Simulation summary

A substitutional antimony impurity at the cobalt site in cobalt metaborate (space group C2/c, No. 15) (12.5% Sb) was studied in r²SCAN+rVV10 (remark: not the ground state; doubtful: the cell isn't fully relaxed), where its total spin moment ms of the cell equals 20 μ_B and its largest on-site spin moment equals 2.662 μ_B. W3P2N (space group R32) was studied in PET-MAD-S 1.6 (machine-learned potential), where its transverse wave speed cT in a polycrystalline solid equals 3.069 km s⁻¹ and its θD from elastic constants equals 433.6 K. Within HSE06, Ca2PbBr6 (space group P-31m, No. 162) is found to have an average volume per atom of 35 Å^3/atom. A neutral Pt-on-Ni antisite (next to 4 Co, 4 Ni and 4 Pt) in Co3Pt2Ni3 (space group P-4m2) (32-atom cell, from the pure elements) was studied in optB88-vdW (remark: doubtful: it includes the strain energy of another functional's geometry), where its formation energy equals 0.1 eV. Within LDA, a (110)-oriented slab of MoMn2Al (about 8 Å thick, with In for the outermost Al) is found to have a DOS within ~0.2 eV of EF of 0.872 states/eV per atom, a spin polarization near the Fermi level of -33.47 % and a largest on-site spin moment of 1.708 μ_B. Within r²SCAN+rVV10, a substitutional copper impurity at the silver site (next to 3 Te) in ordered RbAgSe0.5Te0.5 (space group P-6m2, No. 187) (1 in 8) is found to have a substitution energy of 0.1 eV. Ca3FeO4 (space group Pm-3m, No. 221) was studied in r2SCAN, where its largest on-site spin moment equals 3.659 μ_B. Within PBEsol, Hf substituting for Ti in TiRh3In2 (space group P4/mmm) (1 in 4) is found to have a substitution energy of -0.2 eV. A neutral Cd vacancy in CdGa2SiO6 (space group P-3m1) (40-atom cell) was studied in r2SCAN, where its total spin moment ms of the cell equals 2 μ_B and its largest on-site spin moment equals 0.255 μ_B. ordered V2Ge0.5Si0.5N (space group P-6m2, No. 187) was studied in r²SCAN+D3(BJ)-ATM+SOC, where its DOS within ~0.2 eV of EF equals 0.816 states/eV per atom. Within PBEsol, SrY4Se5 (space group R-3m, No. 166) is found to have a formation energy per atom of -1.9 eV per atom. an IrCo2Ni2Al5(1 1 0) slab (space group P4mm, No. 99) (6.1 Å film) was studied in HSE06, where its DOS within ~0.2 eV of EF equals 0.320 states/eV per atom, its spin polarization near the Fermi level equals -11.42 % and its largest on-site spin moment equals 1.606 μ_B.